Computed values

Si(100)-(2×1), with one H on each dimer atom, reaction Si-H* + Si3H8 → Si-SiH2(SiH3)* + SiH4 (ligand exchange on a hydrogen-ended surface), 1.18 nm² cell by r2SCAN+rVV10 => change in the supercell dipole moment along the outward surface normal from the pre-reaction surface to the TS 0.01 e Å, Hirshfeld (stockholder) charge of the reacting H atom in the transition structure -0.06 e, reaction-induced change in the cell's outward surface dipole, with any gaseous byproduct removed, relative to the surface before the step 0.01 e Å
α-cristobalite SiO2(101) with a single-silanol density of 4.9 nm⁻², reaction Al-O-H* + SiH(NMe2)3 → Al-O-SiH(NMe2)2* + HNMe2 (next cycle's ligand exchange; following O-H* + AlMe3 → O-AlMe2* + CH4 and then O-AlMe2* + H2O → O-AlMe(OH)* + CH4 and then O-AlMe(OH)* + H2O → O-Al(OH)2* + CH4; the grafted Al is bonded to one O and one OH of the surface), 1.63 nm² cell by r2SCAN+rVV10 (remark: the saddle covers only part of the step; the starting surface has a lower form) => change in the supercell dipole moment along the outward surface normal from the pre-reaction surface to the TS 0.20 e Å
Ge(110), with one F on each top Ge atom, etch step (*Ge)GeF3 + *Ge-F → *Ge + *Ge + GeF4(g) (GeF4 leaving, with a neighbour's F; once the site has reacted with 2 F2), 1.36 nm² cell by r2SCAN+rVV10 => Δμz per cell (TS − initial surface, z pointing out of the surface) 0.31 e Å, partial atomic charge (Hirshfeld) of the reacting F in the transition structure -0.14 e